Boltzmann equation in the hybrid HSE06 run on NaGd2Te3 (Immm) (remark: without scattering by electrons or spins, k-mesh untested; metallic, and in good metals electrons carry most of the heat; the lattice part leaves out scattering by electrons, so may be too high) finished: lattice thermal conductivity anisotropy ratio κ_max/κ_min at room temperature (BTE, HSE06) = 1.78, κL along the lowest-κ direction at room temperature (HSE06, BTE) = 3.42 W/m·K, average lattice thermal conductivity at room temperature (HSE06) = 4.47 W/m·K